DFT results

Task: estimate the bond-order (force field) result for wurtzite GaAs in P6$_{3}$mc (+1.5% uniaxial strain along [0001]).
Answer: total energy per atom referenced to zero strain 1.865 meV per atom and stress along the uniaxial loading direction (positive for tension) 1.765 GPa